DFT results

harmonic transition-state theory on r²SCAN+rVV10//rev-vdW-DF2 predicts that the elementary step Mo(C6H6)* → Mo* + C6H6* over the (321) facet of molybdenum with oxygen preadsorbed at 16.2 atoms nm⁻² (A = 1.11 nm²) (remark: the same calculation in rev-vdW-DF2 missed its lab check on clean surfaces' barriers; an adsorbed state may be short-lived; the surface itself rearranges; the layer rearranges into a higher form than its reference, and a lower one may exist; a lower path may have been missed; only an estimate, as no saddle converged) has a log10 of the forward rate constant in s⁻¹ (200 °C) of -9.1, a log10 of the forward rate constant in s⁻¹ (300 °C) of -5.2 and a log10 of the forward rate constant in s⁻¹ (400 °C) of -2.5.